Computed values

Pb2Zn2S3Te (space group P3m1) by r2SCAN meta-GGA => electron effective mass 0.51 m_e
ZnZr₂Sc (space group I4̄m2) by HSE06 hybrid DFT (remark: without LO-TO splitting) => highest zone-center phonon 236 cm-1
TlKTeSe₄ (space group Cm), +2.4% biaxial strain in the (001) plane by MN12-SX => theoretical smallest direct gap 1.696 eV
PbGe₅Si₂ (space group Pmm2) by PET-OMat-S (machine-learned potential) => bulk modulus 55 GPa
AgLi₃Ba₄Sb₄ (space group Imm2) by DFT (PBEsol) (remark: without LO-TO splitting) => highest zone-center phonon 354 cm-1
Al₂ZnCuAu₂Hf₂ (space group P4̄m2) by DFT-LDA => density of states within about 0.2 eV of the Fermi level 0.351 states/eV per atom
Mg3N2 (space group P-3m1) by HSE06 hybrid DFT => volume 11 Å³/atom
Pt₂Nb (space group Immm), +1.6% biaxial strain in the (001) plane by SOGGA11 => lowest optical phonon at the zone centre (negative if imaginary) 94.46 cm⁻¹